According to r2SCAN+rVV10 with HSE06 band edges, PbI2 on Mo0.25W0.75S2 has an electron barrier from the bottom layer into the top layer of -0.412 eV.
According to r2SCAN+rVV10 with HSE06 band edges, WSe2 on PbBi2Te4 has an electron barrier from the bottom layer into the top layer of 1.540 eV.
At the r2SCAN+rVV10 with HSE06 band edges level, PbI2 on ZrS2 shows an electron barrier from the bottom layer into the top layer of 0.692 eV.
According to r2SCAN+rVV10 with HSE06 band edges, GaSe on GeBi2Te4 has an electron barrier from the bottom layer into the top layer of 1.411 eV.
At the r2SCAN+rVV10 with HSE06 band edges level, 1L-BiBrTe/1L-ZrNBr shows an electron barrier from the bottom layer into the top layer of -0.183 eV.
According to r2SCAN+rVV10 with HSE06 band edges, GeS on WSi2N4 has an electron barrier from the bottom layer into the top layer of -0.078 eV.
According to r2SCAN+rVV10 with HSE06 band edges, PbBi2Te4 on In2Se3-oct has an electron barrier from the bottom layer into the top layer of 0.178 eV.
At the r2SCAN+rVV10 with HSE06 band edges level, Bi2Se3 on In2Se3-oct shows an electron barrier from the bottom layer into the top layer of -0.198 eV.
According to r2SCAN+rVV10 with HSE06 band edges, PtTeS on Bi2Te2Se has an electron barrier from the bottom layer into the top layer of 0.095 eV.
At the r2SCAN+rVV10 with HSE06 band edges level, PbI2 on SnS shows an electron barrier from the bottom layer into the top layer of -1.375 eV.
At the r2SCAN+rVV10 with HSE06 band edges level, 1L-BiTeBr/1L-BiI₃ shows an electron barrier from the bottom layer into the top layer of -0.935 eV.
According to r2SCAN+rVV10 with HSE06 band edges, BiClTe on SnS2 has an electron barrier from the bottom layer into the top layer of 0.340 eV.